Calculated properties

compound, symmetry, case, functional, remark, "classical thermal barrier for hole capture from the 1D configuration-coordinate model, starting charge state -1 [eV]"
monoclinic HfO2, P21/c, "Ni on Hf's site, net spin 2 μB at charge 0 and 1 μB at charge -1", HISS, "the spin is unsure; a lower electronic state was found; the host also self-traps holes; from an extrapolated curve; such barriers missed their lab check, and real ones can be far lower", 0.00